Calculated properties

indium atom replacing molybdenum in a free-standing 2H-MoSe2 monolayer by HSE06 (remark: such sites, shapes and spins missed their lab check) → distance from the In atom to its nearest neighbour, Se (charge -2) 2.64 Å, Bader charge of the In atom (charge -2) 1.23 e
α-GeSe (Pnma), In on Ge's site by DD-RSH-CAM → distance from the In atom to its nearest neighbour, Se (charge +1) 2.68 Å, displacement of the In atom from the lattice site (charge +1) 0.50 Å, distance from the In atom to its nearest neighbour, Se (charge 0) 2.73 Å, displacement of the In atom from the lattice site (charge 0) 0.31 Å, distance from the In atom to its nearest neighbour, Se (charge -1) 2.84 Å, displacement of the In atom from the lattice site (charge -1) 0.38 Å